Calculated properties

Calculations on Al4As3Sb (Pmm2) (+0.5% biaxial strain in the (001) plane) with hybrid DFT (HSE06) yield a calculated smallest direct gap of 1.517 eV.

With HISS, we obtain for Au3 Rb1 Si1 (R3m) a calculated smallest direct gap of 0.274 eV.

Calculations on Al1 H1 P1 Rb1 (P6₃mc) (under biaxial strain of +3% in the (0001) plane, other dimensions fixed) with DFT (LDA) yield a calculated smallest direct gap of 2.299 eV.

Calculations on Ba5Bi2OS (P4/mmm) with SCAN0 yield a calculated smallest direct gap of 1.794 eV.